DFT results

Formula; Symmetry; Functional; Bulk elastic modulus [GPa]
As4 Nb1 Ti4 V1 Zr2; Amm2, #38; MACE-MPA-0 (machine-learned potential); 147